{"formula": "MnFeC2O6", "sg": "R-3", "xc": "r2SCAN+rVV10", "net spin moment [Bohr magnetons per atom]": 0.90}